{"formula": "stishovite (silicon dioxide)", "xc": "r²SCAN+rVV10", "formation enthalpy [eV/atom]": -2.96, "experiment": "formation enthalpy -874.4 kJ/mol (stishovite, 298 K)"}